DFT results

* hexagonal La$_{2}$O$_{3}$ [P$\bar{3}$m1], defect pair of a silicon dopant on a lanthanum site and a hafnium dopant on a lanthanum site, charge +2, atom: O with 1 Si at 1.68 Å, 1 Hf at 2.17 Å and 2 La at 2.55 Å, 1.7 Å from the defect: DFT-r2SCAN ground-state q$_{Bader}$(O) -1.53 e, change in O Bader charge relative to the perfect crystal -0.17 e